Computed values

We ran DFT-r2SCAN on an In atom (bonded to 6 O; 3.88 Å from the defect) at an O vacancy holding two H (charge +2; as one H on metal and a hydroxyl; the missing O was bonded to 1 Ga and 3 Zn; nearest metals Zn at 1.8 Å, Zn at 1.9 Å, Zn at 2.7 Å, Ga at 3.1 Å and In at 3.4 Å) in glassy InGaZnO4 (remark: not checked against measurements; a learned potential made the glass; without the cell's charged background, about 0.2 eV higher per unit of positive charge; with the core hole its sign may differ) and found that its initial-state In 1s core-level binding energy shift relative to the In average in the defect-free film is -0.12 eV and its initial-state In 1s core-level binding energy shift relative to the same atom in the defect-free structure is -0.06 eV.